First-principles data

Formula & Symmetry & System & Method & Result \\
\hline
intermetallic Au5AgGa & P4/mmm & - & r2SCAN & near-Fermi-level density of states (DOS, window half-width ≈ 0.4 eV) 0.273 states/eV per atom \\
Hf3CoGe2 & Pnma & - & optB88-vdW & near-Fermi-level density of states (DOS, window half-width ≈ 0.4 eV) 0.643 states/eV per atom \\
intermetallic Y2Pt4NiGa3 & C222 & Al_Pt defect (site 2 of 3), on 1 of 12 sublattice sites & HSE06 & near-Fermi-level density of states (DOS, window half-width ≈ 0.4 eV) 0.413 states/eV per atom \\
MgLaPdSi2 (magnesium lanthanum palladium silicide) & I-4m2 & As_Si defect, on 1 of 10 sublattice sites & optB88-vdW & near-Fermi-level density of states (DOS, window half-width ≈ 0.4 eV) 0.245 states/eV per atom \\
BaPdMnGa & Cm & - & r2SCAN & near-Fermi-level density of states (DOS, window half-width ≈ 0.4 eV) 0.457 states/eV per atom; near-EF spin polarization 20.08 %; largest local spin magnetic moment μ_spin 4.083 Bohr magnetons \\
CaInGe (calcium indium germanide) & P63/mmc & Ta_Ca defect (next to 6 Ge), on 1 of 12 sublattice sites & OFR2 & near-Fermi-level density of states (DOS, window half-width ≈ 0.4 eV) 0.311 states/eV per atom \\
intermetallic NbIr & P4/mmm & Cr_Nb defect, on 1 of 16 sublattice sites & HSE06 & near-Fermi-level density of states (DOS, window half-width ≈ 0.4 eV) 0.548 states/eV per atom \\
MgCoAs & Pnma & - & PBEsol+SOC & near-Fermi-level density of states (DOS, window half-width ≈ 0.4 eV) 0.611 states/eV per atom \\
intermetallic SrAg4Zn & P-6m2 & - & rev-vdW-DF2 & near-Fermi-level density of states (DOS, window half-width ≈ 0.4 eV) 0.380 states/eV per atom \\
intermetallic CaTi2In4 & I4/mmm & - & HSE03 & near-Fermi-level density of states (DOS, window half-width ≈ 0.4 eV) 0.657 states/eV per atom; highest zone-center phonon frequency of the computed cell 203.4 cm-1 \\
intermetallic RuRh3Al4 & Pmmm & neutral V_Al defect (next to 6 Al, 6 Rh and 2 Ru), supercell size: 32 atoms & PBEsol & near-Fermi-level density of states (DOS, window half-width ≈ 0.4 eV) 0.400 states/eV per atom \\
Ta2GaC MAX phase & P63/mmc & Co substituting for Ta, 1 in 16 & HSE06 & near-Fermi-level density of states (DOS, window half-width ≈ 0.4 eV) 0.283 states/eV per atom \\